First-principles data

Hf3S in #82 was studied in r²SCAN, where its average volume per atom equals 18.7 Å³ per atom.
Ag4CuIn (110) in #123 (slab thickness = 6.3 Å) was studied in GGA-PBEsol (remark: doubtful), where its average DOS within approximately ±0.2 eV of the Fermi level equals 0.467 states/eV per atom.
The (100) surface of CeIr2Ge2 in P4/nmm (8.4 Å film) was studied in SOGGA, where its magnetic moment per atom equals 0.00 μB/atom.
Ge substituting for Al (site 1 of 2) in YInAl4N6 in Cm (1 in 12) was studied in LDA (remark: doubtful: it includes the strain energy of another functional's geometry), where its substitutional energy equals 3.70 eV.
ZrCo4P2 (001) in #136 (slab thickness = 8.7 Å) was studied in HSE, where its magnetic moment per atom equals 0.88 μB/atom.
GeC2Sn3Si2 in #1 was studied in LDA (remark: doubtful: it includes the strain energy of another functional's geometry), where its formation energy referenced to the Cm phases of Ge3Sn3Si2 and C3Sn3Si2 equals 22.75 meV per atom.
Within GGA-PBEsol, a neutral Ge vacancy (site 2 of 6) in Sn5Ge6Si5 in P1 (32-atom cell, from the pure elements) (remark: doubtful: a label or description may not fit the structure that was computed) is found to have an E_f of 1.13 eV.
Within BEEF-vdW, Ga substituting for Hg (9-fold site) in Ca5Hg3 in Fmmm (1 in 12) (remark: doubtful: it includes the strain energy of another functional's geometry) is found to have a substitutional energy of -0.03 eV.